| crystal | system | method | remark | calculated band gap change of the undoped host at the same hole concentration in a jellium background [eV] | conductivity effective mass of the undoped host with an equal hole concentration in jellium [mₑ] | unscreened plasma frequency ħω_p (undoped host, same hole density, compensating jellium) [eV] |
|---|---|---|---|---|---|---|
| 2H-WS2 (P63/mmc) with P on 1.56% of the S sites (5.7×10²⁰ cm⁻³) | bulk layered crystal, periodic array of neutral dopants, at the undoped r2SCAN+rVV10 lattice, no spin-orbit coupling | LAK on r2SCAN+rVV10 geometries | the same calculation in HSE06 missed its lab check | 0.003 | 0.744 | 1.03 |